DFT results

[r²SCAN+D3(BJ)] MgB2C2 (Pnnm, No. 58), (001) slab, t_film = 5.5 Å: calculated direct gap Eg,dir = 1.481 eV
[r²SCAN+D3(BJ)-ATM] VCsSe2 (C2/c, No. 15): calculated energy band gap = 0.22 eV